{"compound": "Ti2Te3 (001)", "space_group": "C2/m, no. 12", "system": "t_film = 17.3 Å", "method": "PET-OMAD-S (machine-learned potential)", "surface formation energy [J m⁻²]": 0.5}
{"compound": "MgY3Ir2", "space_group": "P4/mmm", "system": "(110) surface, 9.8 Å film", "method": "HSE03", "remark": "doubtful: it includes the strain energy of another functional's geometry", "surface formation energy [J m⁻²]": 1.1}
{"compound": "YGaN2", "space_group": "P3m1", "system": "(11-20) surface, 7.0 Å film", "method": "rVV10", "remark": "doubtful: it includes the strain energy of another functional's geometry", "surface formation energy [J m⁻²]": 1.0}
{"compound": "HfNiGe (010)", "space_group": "Pnma, no. 62", "system": "t_film = 9.6 Å", "method": "PET-OMat-S (machine-learned potential)", "surface formation energy [J m⁻²]": 1.9}
{"compound": "Rh3Pd (110)", "space_group": "P4/mmm, no. 123", "system": "t_film = 7.6 Å", "method": "r²SCAN+SOC", "remark": "doubtful: it includes the strain energy of another functional's geometry", "surface formation energy [J m⁻²]": 2.4}
{"compound": "BaAuO2 (110)", "space_group": "C2/m, no. 12", "system": "t_film = 20.6 Å", "method": "r²SCAN+D3(BJ)-ATM", "remark": "doubtful: it includes the strain energy of another functional's geometry", "surface formation energy [J m⁻²]": 1.3}
{"compound": "IrCu3 (100)", "space_group": "P4/nmm, no. 129", "system": "t_film = 8.0 Å", "method": "PET-OMat-S (machine-learned potential)", "surface formation energy [J m⁻²]": 1.9}
{"compound": "Co2Pt3Ni4 (100)", "space_group": "C2/m, no. 12", "system": "t_film = 10.4 Å", "method": "HISS", "remark": "doubtful: it includes the strain energy of another functional's geometry", "surface formation energy [J m⁻²]": 1.7}